First-principles data

Calculations on CCHCHC* on Mo(321) with optB88-vdW//rev-vdW-DF2 (remark: the same calculation in rev-vdW-DF2 missed its lab check) yield a reaction energy of formation from gaseous CH4 and gaseous H2 of 3.04 eV.

Calculations on Ta(N(CH3)2)3 adsorbed on Si-terminated TaSi2(10-12) with rev-vdW-DF2 (remark: this method missed its lab check) yield a ΔE_form (ref. Ta(s), CH4(g), NH3(g), H2(g)) of 2.50 eV.

With DD-PBE0, we obtain for Cl on O's site in amorphous InGaZnO4 of low density (4.75 g/cm³) (at an O site originally bonded to Ga at 1.82 Å, In at 2.06 Å, In at 2.11 Å, Fermi level at the conduction band minimum, against ½Cl2 and ½O2) (remark: a learned potential made the glass; not checked against measurements; one site in one model; the ion has left its site, so it's more like an interstitial near a neutral vacancy) a ΔE_f (charge -1) of 1.58 eV.

Calculations on surface-bound CCCCC on silicon-terminated NbSi2(10-12) with r²SCAN+rVV10//rev-vdW-DF2 (remark: the same calculation in rev-vdW-DF2 missed its lab check) yield a reaction energy of formation from gaseous CH4 and gaseous H2 of 8.78 eV.

Calculations on CCHCHCC adsorbed on Sc/Si-terminated ScSi(010) (axes c < a < b) with RPBE//rev-vdW-DF2 (remark: the same calculation in rev-vdW-DF2 missed its lab check) yield a reaction energy of formation from gaseous CH4 and gaseous H2 of 8.26 eV.

With optB88-vdW//rev-vdW-DF2, we obtain for Si-terminated hexagonal MoSi2(10-11) with adsorbed SiI2CH3 (remark: the same calculation in rev-vdW-DF2 missed its lab check; the surface itself rearranges) an energy of formation from CH4(g), SiH4(g), HI(g) and H2(g) of -2.47 eV.

With RPBE//rev-vdW-DF2, we obtain for CH3CH2O on F/Ir(111) at an F precoverage of 11.6 atoms/nm² (surface cell area 1.03 nm²) (remark: the same calculation in rev-vdW-DF2 missed its lab check on clean surfaces) a reaction energy to form it from the gases CH4, H2O and H2 of 2.00 eV and a change in adsorption energy relative to the clean surface (positive = weaker binding) of -0.64 eV.

With HSE06, we obtain for interstitial F in amorphous In-Ga-Zn oxide (In:Ga:Zn = 4:1:1) (at a site where it rests at charge -1 as a fluoride ion, with F bonded to Zn at 2.05 Å, In at 2.19 Å, Fermi level at the conduction band minimum, against ½F2) (remark: a learned potential made the glass; not checked against measurements; one site in one model) a ΔE_f (charge -1) of -2.74 eV.

With r²SCAN+rVV10//rev-vdW-DF2, we obtain for Ru(CH2CHCHCH)(PhEt) adsorbed on Ru(0001) (PhEt: ethylbenzene) (remark: the same calculation in rev-vdW-DF2 missed its lab check) a formation energy E_f with respect to solid ruthenium and gaseous CH4 and H2 of 10.55 eV.

Calculations on CH3C(O)CHC(CH2)O* on Cu(111) with optB88-vdW//rev-vdW-DF2 (remark: the same calculation in rev-vdW-DF2 missed its lab check) yield a reaction energy to form it from the gases CH4, H2O and H2 of 5.48 eV.

With RPBE//rev-vdW-DF2, we obtain for CH3C(CH)O adsorbed on Rh(111) (remark: the same calculation in rev-vdW-DF2 missed its lab check) a reaction energy to form it from the gases CH4, H2O and H2 of 3.68 eV.

Calculations on oxygen vacancy in amorphous mixed Ga–Zn oxide, metal ratio Ga:Zn = 1:5 (O site with 2 Ga + 1 Zn neighbours, averaged over 3 sites, E_F = CBM, ½O2 reference) with HSE06 (remark: a learned potential made the glass; not checked against measurements) yield a ΔE_f (charge +2) of 4.57 eV.

With optB88-vdW//rev-vdW-DF2, we obtain for the SiOCH(CH2N(CH3)2)(CH3) adsorbate on the Ni(111) slab (remark: the same calculation in rev-vdW-DF2 missed its lab check) a formation energy, gas references CH4, NH3, H2O, SiH4 and H2 of 1.72 eV.

Calculations on interstitial F in amorphous In-Ga oxide (In:Ga = 1:5) (at a site where it rests at charge -1 as a fluoride ion, with F bonded to Ga at 2.03 Å, Ga at 2.09 Å, Fermi level at the conduction band minimum, against ½F2) with HISS (remark: a learned potential made the glass; not checked against measurements; one site in one model) yield a ΔE_f (charge -1) of -3.67 eV.

With r²SCAN, we obtain for interstitial O in a non-crystalline In-Ga-Zn mixed oxide (In:Ga:Zn = 2:1:2 by moles of metal) (at a site where it rests at charge 0 as a peroxide ion, with O bonded to Zn at 1.99 Å, Zn at 1.99 Å, and O bonded to Zn at 1.96 Å, In at 2.24 Å, Fermi level at the conduction band minimum, against ½O2) (remark: a learned potential made the glass; not checked against measurements, and a related check on crystals missed; one site in one model) a ΔE_f (charge 0) of 0.31 eV and a ΔE_f (charge -2) of -0.64 eV.

Calculations on Ti(CH3)Cl* on γ-TiAl(110) with Al termination with r²SCAN+rVV10//rev-vdW-DF2 (remark: the same calculation in rev-vdW-DF2 missed its lab check; the energy of spin polarization is rev-vdW-DF2's; the slab's lower magnetic state isn't used) yield a ΔE_form (ref. Ti(s), CH4(g), HCl(g), H2(g)) of -2.00 eV.